r²SCAN+rVV10 gives Mn2Sc2S5 [R3m] a volume of 21 Å^3/atom.